DFT results

1. Sr4Br3ClI4 (P1): rVV10 (remark: doubtful: the cell and its end members may not have kept one structure) enthalpy of mixing ΔH_mix from the C2/m end members SrBrI and SrClI 9.720 meV/atom